DFT results

1. Ti3Ir2Zn3 (P-62m): DFT-HSE06 calculated VBM–CBM gap 0.00 eV
2. MgFe4Sn6 (I-42m): HISS calculated VBM–CBM gap 0.00 eV